DFT results

MoPtNi2 in Pmm2
functional: r²SCAN
remark: doubtful
resistivity ρ at 300 K: 33.4 uOhm cm

WPt2Ni in I-4m2
functional: r²SCAN
resistivity ρ at 300 K: 17.2 uOhm cm

VWCN in Amm2
functional: r²SCAN
remark: doubtful
resistivity ρ at 300 K: 19.5 uOhm cm

HfZr2O in Cmmm
functional: GGA-PBEsol
resistivity ρ at 300 K: 23.0 uOhm cm

MgHfNiZn in F-43m
functional: r²SCAN
resistivity ρ at 300 K: 27.0 uOhm cm

NbTi5C3N3 in P4mm
functional: r²SCAN
resistivity ρ at 300 K: 25.4 uOhm cm

SrSnC in P4/nmm
functional: GGA-PBEsol
resistivity ρ at 300 K: 36.7 uOhm cm

HfNi2Cu in I-4m2
functional: r²SCAN
resistivity ρ at 300 K: 7.6 uOhm cm

Nb4VCN4 in P-6m2
functional: GGA-PBEsol
resistivity ρ at 300 K: 21.7 uOhm cm

rhodium monophosphide in Cmcm
functional: GGA-PBEsol
resistivity ρ at 300 K: 27.2 uOhm cm

BaAuIn2Si in I4mm
functional: GGA-PBEsol
resistivity ρ at 300 K: 23.4 uOhm cm

platinum digermanide in Pnnm
functional: r²SCAN
resistivity ρ at 300 K: 27.8 uOhm cm
experiment: resistivity 28.2 μΩ cm